Computed values

trigonal Ga2B4N3P3 (P3m1, trigonal) | DFT (PBEsol) (remark: without LO-TO splitting) | highest-frequency Γ mode without LO–TO splitting: 1194 1/cm
tetragonal FeSiAl (I4mm, tetragonal) | DFT (PBEsol) (remark: without LO-TO splitting) | highest-frequency Γ mode without LO–TO splitting: 492 1/cm